First-principles data

periclase (magnesium monoxide), H<sub>i</sub>-Sc<sub>Mg</sub> complex, trigonal C_3v center, charge q = 0 / DFT (r2SCAN) / hydrogen–scandium bond distance in the defect center 1.716 angstrom / net μ<sub>spin</sub> 0 μ_B